First-principles data

freestanding (100)-oriented HfO2 thin film 6 cation layers thick, cut from the ferroelectric orthorhombic Pca2_1 phase, clean 1×2 slab, polar direction c, 1 V_O and 2 substitutional La on Hf sites per 51 Å² cell, dopants in cation layer 2 (surface = 1) by LDA on r2SCAN+rVV10 geometries (remark: not checked against measurements; includes a move of the O vacancy to the surface) -> solution energy E_sol of La from hexagonal La2O3, with release of monoclinic HfO2 0.262 eV per La, change in vacuum-level discontinuity on dopant incorporation (surface near the dopants minus remote surface) -0.09 eV